DFT results

| Compound | Space group | Method | Remark | Magnetization M [μB per atom] |
|---|---|---|---|---|
| Mn | Im-3m | r²SCAN | not the ground state | 2.52 |